Calculations on an O vacancy near the SiO₂/4H-SiC(112̄0) interface (site in the amorphous SiO₂ film, 4.0 Å off interface 2, CN = 2 (Si)) with TASK (remark: one site in one model; not converged with the cell's size; the same calculation in HSE06 missed its lab check) yield a transition level above valence band of 4H-SiC (+2/0) of 0.35 eV.